Pt7 Rh2 [Fmmm] by PET-OMat-S (machine-learned potential) (remark: without LO-TO splitting) -> highest optical phonon frequency at Γ 181 cm-1
Al2 Co2 Cu3 Nb1 [P3m1] by SevenNet-0 (machine-learned potential) (remark: without LO-TO splitting) -> highest optical phonon frequency at Γ 365 cm-1
1T-HfTe2 by optB88-vdW (remark: without LO-TO splitting) -> highest optical phonon frequency at Γ 165 cm-1
Ba3Mg4La [P4/mmm] by PET-OMat-S (machine-learned potential) (remark: without LO-TO splitting) -> highest optical phonon frequency at Γ 165 cm-1
As2 O9 S2 [P21/c], at 0.5 GPa by rVV10 (remark: without LO-TO splitting) -> highest optical phonon frequency at Γ 1205 cm-1
C18H8N4O2 [C2/m], at 2 GPa by r2SCAN+D3(BJ) (remark: without LO-TO splitting) -> highest optical phonon frequency at Γ 3206 cm-1
MgCoFe2B [P4/mmm] by PET-OMat-S (machine-learned potential) (remark: without LO-TO splitting) -> highest optical phonon frequency at Γ 688 cm-1
Co4 Ir1 Ti1 [F-43m] by DFT (PBEsol) (remark: without LO-TO splitting) -> highest optical phonon frequency at Γ 409 cm-1
α-tetrathiafulvalene (C6H4S4) by rVV10 (remark: without LO-TO splitting) -> highest optical phonon frequency at Γ 3140 cm-1
Ba3 Ca1 Se4 [P4/mmm] by DFT (PBEsol) (remark: without LO-TO splitting) -> highest optical phonon frequency at Γ 188 cm-1
Co2 Fe6 Mn1 Ni1 [P4mm] by MACE-MPA-0 (machine-learned potential) (remark: without LO-TO splitting) -> highest optical phonon frequency at Γ 250 cm-1
Mg4 Mo2 N1 [I4/mmm] by DFT (PBEsol) (remark: without LO-TO splitting) -> highest optical phonon frequency at Γ 968 cm-1
Ag1 As1 Cs1 Rb1 [P21/m] by MACE-MPA-0 (machine-learned potential) (remark: without LO-TO splitting) -> highest optical phonon frequency at Γ 208 cm-1
Co1 Ir2 Mo1 Si3 Zr2 [Amm2] by MACE-MPA-0 (machine-learned potential) (remark: without LO-TO splitting) -> highest optical phonon frequency at Γ 354 cm-1
Ir1 Li2 Mg1 [F-43m] by DFT (PBEsol) (remark: without LO-TO splitting) -> highest optical phonon frequency at Γ 405 cm-1
Hg4 S2 Se1 Te1 [P-4m2] by DFT (PBEsol) (remark: without LO-TO splitting) -> highest optical phonon frequency at Γ 239 cm-1
Al1 Mg1 Ru1 [Amm2] by DFT (PBEsol) (remark: without LO-TO splitting) -> highest optical phonon frequency at Γ 433 cm-1
Lu1 Ti1 Zr6 [P-6m2] by MACE-MPA-0 (machine-learned potential) (remark: without LO-TO splitting) -> highest optical phonon frequency at Γ 133 cm-1
Bi1 Sb1 Si1 Zn1 [I212121] by DFT (PBEsol) (remark: without LO-TO splitting) -> highest optical phonon frequency at Γ 319 cm-1
As4 Si3 [P-43m] by DFT (PBEsol) (remark: without LO-TO splitting) -> highest optical phonon frequency at Γ 423 cm-1
Mn1 Ru1 V6 [P4/mmm] by SevenNet-0 (machine-learned potential) (remark: without LO-TO splitting) -> highest optical phonon frequency at Γ 254 cm-1
Br2 Cl4 Te1 Tl2 [I4/mmm] by PET-OMat-S (machine-learned potential) (remark: without LO-TO splitting) -> highest optical phonon frequency at Γ 268 cm-1
Al1 C2 Ge1 W4 [P-6m2] by HSEsol (remark: without LO-TO splitting) -> highest optical phonon frequency at Γ 648 cm-1
Au2 Ga1 Ni3 [Cmmm] by PET-OMat-S (machine-learned potential) (remark: without LO-TO splitting) -> highest optical phonon frequency at Γ 226 cm-1
Cu3 Mg1 [Pm-3m] by SevenNet-0 (machine-learned potential) (remark: without LO-TO splitting) -> highest optical phonon frequency at Γ 307 cm-1
ScTiHfN [P-3m1] by PET-MAD-S 1.6 (machine-learned potential) (remark: without LO-TO splitting) -> highest optical phonon frequency at Γ 496 cm-1
Br6 Na1 Rh1 [R-3] by SevenNet-l3i5 (machine-learned potential) (remark: without LO-TO splitting) -> highest optical phonon frequency at Γ 190 cm-1
Al5 Cu3 Pt2 [P4/mmm] by MACE-MPA-0 (machine-learned potential) (remark: without LO-TO splitting) -> highest optical phonon frequency at Γ 347 cm-1
gray As, +1% uniaxial strain along [1-100] by r2SCAN+D3(BJ) (remark: without LO-TO splitting) -> highest optical phonon frequency at Γ 260 cm-1 [lab value: unstrained As (A7, R-3m): highest zone-centre phonon = 257 cm⁻¹ (A1g mode, approximate, Raman spectroscopy)]
Pb3 S2 Se3 Sn2 [R3m] by PET-OMat-S (machine-learned potential) (remark: without LO-TO splitting) -> highest optical phonon frequency at Γ 210 cm-1
Hf3 N1 Ni1 [Cmcm] by PET-OMAD-S (machine-learned potential) (remark: without LO-TO splitting) -> highest optical phonon frequency at Γ 519 cm-1
tetragonal CaTiO3 [I4/mcm], -1.5% uniaxial strain along [110] by HSE06 hybrid DFT (remark: without LO-TO splitting) -> highest optical phonon frequency at Γ 870 cm-1